Computed values

Task: estimate the hybrid DFT (HSE06) result for a (110) film of MnFe2PdNi2 (about 7 Å thick (on the ordered crystal's own axes), with Co for the outermost Mn).
Answer: DOS within ~0.2 eV of EF 0.271 states/eV per atom, DOS spin polarization near EF -27.35 % and max. atomic spin moment ms 3.796 μB

Task: estimate the MS0 result for a (101̄0)-oriented PdAu₃ surface [No. 194] (9.8-Å-thick slab).
Answer: DOS within ~0.2 eV of EF 0.326 states/eV per atom

Task: estimate the WC result for a (001)-oriented LaIn₃Bi₂ surface [No. 15] (13.8-Å-thick slab).
Answer: E_vac − EF 3.92 eV

Q: What does r2SCAN+SOC give for Ba₂SrIn [No. 123]?
A: The DOS within ~0.4 eV of EF is 0.990 states/eV per atom.

Task: estimate the HSEsol result for a (110)-oriented MnCoGa surface [No. 107] (6.3-Å-thick slab).
Answer: theoretical energy band gap 0.00 eV

Q: What does HISS give for SrCaAg2As2 [P-3m1]?
A: The theoretical largest spacing between adjacent energy levels near the Fermi level is 0.707 eV and the theoretical gap between the highest occupied and lowest unoccupied levels is 0.707 eV.

Q: What does DFT-PBEsol give for a neutral vacant iodine site (next to 3 Sr) in a sheet of Sr₂CaI₆ (45-atom supercell, elemental reference states)?
A: The formation energy is 3.63 eV.

Q: What does DFT (r2SCAN) give for a (100)-oriented Sr₂Cu₂ZnO₂S₂ surface [No. 139] (4.0-Å-thick slab)?
A: The conduction band minimum below the vacuum level is 1.65 eV.

Task: estimate the DFT-PBEsol result for a neutral platinum antisite on the molybdenum site in Mo₂RhPt [No. 123] (32-atom supercell, elemental reference states).
Answer: formation energy 0.18 eV

Q: What does HSE12s give for FePt₂Mn [No. 65]?
A: The DOS within ~0.4 eV of EF is 0.241 states/eV per atom, the DOS spin polarization near EF is -24.44 % and the max. atomic spin moment ms is 4.480 μB.

Task: estimate the DFT-PBEsol result for LaTiNO₂ [No. 24].
Answer: theoretical largest spacing between adjacent energy levels near the Fermi level 1.284 eV and theoretical gap between the highest occupied and lowest unoccupied levels 1.284 eV

Task: estimate the DFT (r2SCAN) result for Na₂CrMoO₄ [No. 10] (remark: doubtful).
Answer: unit-cell parameter a 5.308 Å, unit cell dimension b 2.970 Å and lattice constant c 5.668 Å